- Sc4Te3S9 in Cm: r²SCAN+D3(BJ) formation energy -1.23 eV/atom
- YLuZr2Co2Ni2Al2 in Pmm2: MACE-MPA-0 (machine-learned potential) formation energy -0.48 eV/atom
- HgCd2S2Se in Cmc21: mBEEF formation energy -0.55 eV/atom
- HgMg2Se3 in Cc: hybrid DFT (HSE06) formation energy -1.04 eV/atom
- Si8C2Sn3Ge3 in C2: PET-OMAD-S (machine-learned potential) formation energy 0.26 eV/atom
- Cd4HgSeTe4 in Cm: r²SCAN+D3(BJ)+SOC (remark: doubtful: it includes the strain energy of another functional's geometry) formation energy -0.48 eV/atom
- Rh6Ti2B in Fm-3m: SCAN+rVV10 (remark: doubtful: it includes the strain energy of another functional's geometry) formation energy -0.78 eV/atom
- InYO3 in P63cm: hybrid DFT (HSE06) formation energy -2.69 eV/atom